Computed values

compound	symmetry	system	functional	remark	result
tetragonal BaZnAsF(100) surface	P4/nmm	BaZnAsF-terminated, with BaZnAsF beneath	r²SCAN	-	azimuthally averaged tensile surface stress 0.2 N/m
tetragonal KNaSmTaO5	P4/nmm	Zr at the Sm position, in the growth environment that most promotes this defect	r2SCAN with HSE06 band edges	further charges may be stable	defect formation energy at mid-gap 0.04 eV
monoclinic hafnia	-	pair made of Ca at the Hf position and an O vacancy	HSE	-	M_tot (q = 0) 0 μB; M_tot (q = -1) 1 μB; M_tot (q = -2) 0 μB
Zr0.95Sn0.05O2	P21/c	random alloy	HSE	-	calculated band gap including spin-orbit coupling 5.05 eV; calculated minimum direct energy gap 5.12 eV
trigonal BiB2O4F	P3_2	Sn at the Bi position	r2SCAN with HSE06 band edges	-	zero-phonon energy for electron capture at a centre of charge 0 3.32 eV; Franck–Condon shift for electron capture at charge 0 1.37 eV; mean phonon energy ħω for electron capture at q = 0 72 meV; lower bound on the electron–phonon coupling strength (Huang–Rhys S) for electron capture at defect charge 0 19.0; classical barrier for nonradiative electron capture in the 0 charge state 0.69 eV; photoluminescence peak energy for radiative recombination of a conduction-band electron with the defect in charge state 0 1.94 eV
monoclinic CsKZrS3	C2/c	interstitial H atom, in the growth environment that most promotes this defect	r2SCAN+rVV10 with HSE06 band edges	further charges may be stable	defect formation energy at mid-gap 1.02 eV
orthorhombic VCoB3	Cmcm	neutral vanadium vacancy, in the vanadium-rich limit	r²SCAN	-	energy of formation 2.8 eV
orthorhombic La5Ge2C2(010) surface	Pbam	La-terminated, with Ge beneath	r²SCAN	-	outward shift δz of outer La atoms with respect to mid-slab -0.10 Å
orthorhombic cesium europium bromide (CsEuBr3)	Pnma	(010) surface, CsBr-terminated, with Br beneath, from the bulk band edges	r2SCAN+rVV10	-	E_vac − E_CBM 1.1 eV
B3 beryllium telluride	-	Be interstitial, in the growth environment that most promotes this defect	r2SCAN with HSE06 band edges	-	formation energy at the VBM for charge state +2 1.12 eV; formation energy at the VBM for charge state +1 2.29 eV; formation energy at the VBM for charge state 0 4.08 eV; formation energy at the VBM for charge state -1 6.88 eV; formation energy at the VBM for charge state -2 7.98 eV
Pb2Bi2Te5	P-3m1	(10-11) surface, ending in Te over Te and Te and, on the other side, ending in Te over Te and Pb	r2SCAN+rVV10	-	surface energy γ̄ (mean of top and bottom surfaces) 0.55 J/m²; mean direction-averaged surface stress (tensile positive) 0.8 N/m
orthorhombic BaYCuTe2Se	Cmcm	Se vacancy, in the growth environment that most promotes this defect	r2SCAN+rVV10 with HSE06 band edges	further charges may be stable	formation energy at the VBM for charge state +2 1.50 eV; formation energy at the VBM for charge state +1 2.57 eV; formation energy at the VBM for charge state 0 2.76 eV
tetragonal Zn2SnGeAs4(001) surface	I-4	terminated by a half layer of As, with ZnSn beneath, from the bulk band edges	r²SCAN	-	ionization potential (IP) 5.0 eV
orthorhombic BiSc2IrO8(010) surface	Cmmm	terminated by 2 O, with BiSc2IrO4 beneath	r²SCAN	-	sphere-integrated magnetisation of the outermost iridium atoms 0.79 μB
C12H8AgN2O4	P21/c	(010) surface, ending in H (out of CH) over N, half a plane of C, O (out of CO), H, half a plane of C, C (out of CO), half a plane of C, C, C (out of CH) and H, from the bulk band edges	HSE	-	E_vac − E_CBM 5.3 eV
monoclinic magnesium metaborate (MgB2O4)	C2/c	(100) surface, B-terminated, with 2 O beneath	r²SCAN	-	outward shift δz of outer B atoms with respect to mid-slab -0.31 Å
Ca2Ta2O7	C2/m	interstitial O	r2SCAN with HSE06 band edges	-	trap level Et − Ev (−/2−) 3.32 eV; trap depth Ec − Et (−/2−) 2.93 eV
Si2N2O	Cmc21	B on Si's site next to O on N's site	HSE	some electrons of O_N(-3) may be the host's own	association energy (positive if bound) for EF at the CBM -1.14 eV
tetragonal IrAl4Ge(112) surface	I4_1/amd	Al-terminated, with Al and IrGe beneath	r²SCAN	-	workfunction 4.4 eV
orthorhombic Hg2BeTe3(100) surface	Cmc2_1	Hg-terminated, with Te beneath	r2SCAN+rVV10	-	azimuthally averaged tensile surface stress 0.3 N/m
tetragonal BaCdSbF(100) surface	P4/nmm	BaCdSbF-terminated, with BaCdSbF beneath	r2SCAN+rVV10	-	azimuthally averaged tensile surface stress 0.0 N/m
triclinic NaAu(CN3S2)2·3H2O(010) surface	P-1	N-terminated, with N and NH beneath, from the bulk band edges	r2SCAN+rVV10	-	E_vac − E_CBM 4.1 eV
cubic strontium nitrate (Sr(NO3)2)	Pa-3	O interstitial	r2SCAN with HSE06 band edges	-	ZPL position for hole capture by a center of charge -1 3.71 eV; Franck–Condon shift for hole capture at charge -1 2.93 eV
triclinic Sr(AsF6)F(001) surface	P-1	F-terminated, with F beneath, from the bulk band edges	r²SCAN	-	E_vac − E_CBM 4.2 eV